Si2O3 (R-3c), ion: Cu, by: interstitial, directions: 1 | a learned potential (on structures that it relaxed and DFT didn't) | MLFF-predicted migration energy Em of Cu_i along the easiest route: 0.45 eV
pyrochlore lutetium titanate, ion: Cu, by: interstitial, directions: 1 | a learned potential (on structures that it relaxed and DFT didn't) | MLFF-predicted migration energy Em of Cu_i along the easiest route: 0.93 eV